r2SCAN meta-GGA predicts that F-43m GaP containing 7.7×10²⁰ cm⁻³ of Mg_Ga defects (3.12% of Ga sites) (periodic array of neutral dopants, at the undoped r2SCAN lattice, no spin-orbit coupling) (remark: not checked against measurements) has a band velocity at E$_{F}$ normalised to the undoped value after correction for band folding by the dopant array of 0.95, an unfolded spectral weight at the Fermi level of 93 %, a Mg character of the band at the Fermi surface of 0.7 % and a Fermi-surface band character from the original atom on the dopant site, before substitution of 0.8 %.
r²SCAN on r²SCAN+rVV10 geometries gives 2H-MoSe2 (P63/mmc) with Ge on 2.08% of the Se sites (6.7×10²⁰ cm⁻³) (bulk layered crystal, periodic array of neutral dopants, at the undoped r2SCAN+rVV10 lattice, no spin-orbit coupling) (remark: not checked against measurements) an unfolded valence-band dispersion velocity relative to the undoped valence band, at the energy where one hole per dopant would be accommodated of 0.79, a spectral weight retained by the unfolded valence band at the level one hole per dopant would reach of 69 %, a percentage of valence-band character on Ge at the hole Fermi level for one hole per dopant of 2.3 % and a percentage of valence-band character on the replaced atom in the pristine host at the Fermi energy set by one hole per dopant of 0.5 %.
LAK on r²SCAN geometries predicts that InGaZnO$_{4}$:Ti (R3m, 25% substitution on the Zn site, [Ti] = 3.1×10²¹ cm⁻³) (crystal with Ga and Zn in separate layers, periodic array of neutral dopants, at the undoped r2SCAN lattice, site symmetry m, no spin-orbit coupling) (remark: not checked against measurements; another form is close in energy, and other methods may prefer it) has a band velocity at E$_{F}$ normalised to the undoped value after correction for band folding by the dopant array of 0.98, an unfolded spectral weight at the Fermi level of 93 %, a Ti character of the band at the Fermi surface of 3.3 % and a Fermi-surface band character from the original atom on the dopant site, before substitution of 2.0 %.
r2SCAN meta-GGA predicts that ZnO (space group P6_3mc) doped with 5.9×10²⁰ cm⁻³ of Nb replacing 1.39% of the Zn atoms (periodic array of neutral dopants, at the undoped r2SCAN lattice, site symmetry m, no spin-orbit coupling) (remark: not checked against measurements; another form is close in energy, and other methods may prefer it) has a band velocity at E$_{F}$ normalised to the undoped value after correction for band folding by the dopant array of 0.99, an unfolded spectral weight at the Fermi level of 97 %, a Nb character of the band at the Fermi surface of 0.8 % and a Fermi-surface band character from the original atom on the dopant site, before substitution of 0.6 %.
TASK on r²SCAN geometries predicts that AlP (F-43m) with S on 3.12% of the P sites (7.6×10²⁰ cm⁻³) (periodic array of neutral dopants, at the undoped r2SCAN lattice, no spin-orbit coupling) (remark: not checked against measurements) has a band velocity at E$_{F}$ normalised to the undoped value after correction for band folding by the dopant array of 1.01, an unfolded spectral weight at the Fermi level of 93 %, a S character of the band at the Fermi surface of 2.9 % and a Fermi-surface band character from the original atom on the dopant site, before substitution of 1.6 %.
LAK on r²SCAN geometries predicts that cubic SrTiO3 (Pm-3m) with La on 6.25% of the Sr sites (1.0×10²¹ cm⁻³) (periodic array of neutral dopants, at the undoped r2SCAN lattice, no spin-orbit coupling) (remark: not checked against measurements; forms that distort the whole host were lower) has a band velocity at E$_{F}$ normalised to the undoped value after correction for band folding by the dopant array of 0.98, an unfolded spectral weight at the Fermi level of 99 %, a La character of the band at the Fermi surface of 0.3 % and a Fermi-surface band character from the original atom on the dopant site, before substitution of 0.1 %.
LAK on r²SCAN geometries gives F-43m AlSb containing 2.7×10²⁰ cm⁻³ of Si_Sb defects (1.56% of Sb sites) (periodic array of neutral dopants, at the undoped r2SCAN+rVV10 lattice, no spin-orbit coupling) (remark: not checked against measurements) a band velocity at E$_{F}$ normalised to the undoped value after correction for band folding by the dopant array of 0.99, an unfolded spectral weight at the Fermi level of 98 %, a Si character of the band at the Fermi surface of 1.4 % and a Fermi-surface band character from the original atom on the dopant site, before substitution of 1.3 %.
LAK on r²SCAN geometries gives AlN (space group P63mc) doped with 3.0×10²¹ cm⁻³ O (6.25% of the N sublattice) (periodic array of neutral dopants, at the undoped r2SCAN lattice, no spin-orbit coupling) (remark: not checked against measurements) a band velocity at E$_{F}$ normalised to the undoped value after correction for band folding by the dopant array of 0.98, an unfolded spectral weight at the Fermi level of 87 %, an O character of the band at the Fermi surface of 5.2 % and a Fermi-surface band character from the original atom on the dopant site, before substitution of 1.1 %.
TASK on r²SCAN geometries predicts that anatase TiO$_{2}$ (I41/amd) with Cl at 1.56% of the O positions and a dopant density of 9.1 × 10²⁰ /cm³ (periodic array of neutral dopants, at the undoped r2SCAN lattice, site symmetry m, no spin-orbit coupling) (remark: not checked against measurements; another form is close in energy, and other methods may prefer it) has a band velocity at E$_{F}$ normalised to the undoped value after correction for band folding by the dopant array of 0.94, an unfolded spectral weight at the Fermi level of 92 %, a Cl character of the band at the Fermi surface of 0.1 % and a Fermi-surface band character from the original atom on the dopant site, before substitution of 0.0 %.
r2SCAN meta-GGA gives I-doped wurtzite CdSe (P6₃mc) with I on 2.78% of the Se sites (4.9×10²⁰ cm⁻³) (periodic array of neutral dopants, at the undoped r2SCAN+rVV10 lattice, no spin-orbit coupling) (remark: not checked against measurements) a band velocity at E$_{F}$ normalised to the undoped value after correction for band folding by the dopant array of 0.99, an unfolded spectral weight at the Fermi level of 99 %, an I character of the band at the Fermi surface of 1.2 % and a Fermi-surface band character from the original atom on the dopant site, before substitution of 1.5 %.
HSE06 on r²SCAN geometries predicts that cubic SrTiO3 (Pm-3m) with Sn on 6.25% of the Ti sites (1.0×10²¹ cm⁻³) (periodic array of neutral dopants, at the undoped r2SCAN lattice, no spin-orbit coupling) (remark: not checked against measurements; forms that distort the whole host were lower) has a folding-corrected conduction band slope dE/dk relative to the undoped band's, at the energy one electron per dopant would fill up to of 1, a Bloch character of the unfolded conduction band at the filling level for one electron per dopant atom of 72 %, a Sn contribution to the conduction band at the energy reached by filling it with one electron per dopant of 0.0 % and a contribution of the replaced host atom to the conduction band before doping, at the Fermi level for one electron per dopant of 6.0 %.
TASK on r²SCAN geometries predicts that F-43m BAs containing 5.7×10²⁰ cm⁻³ of Be_B defects (1.56% of B sites) (periodic array of neutral dopants, at the undoped r2SCAN lattice, no spin-orbit coupling) (remark: not checked against measurements) has a band velocity at E$_{F}$ normalised to the undoped value after correction for band folding by the dopant array of 0.98, an unfolded spectral weight at the Fermi level of 95 %, a Be character of the band at the Fermi surface of 1.6 % and a Fermi-surface band character from the original atom on the dopant site, before substitution of 0.7 %.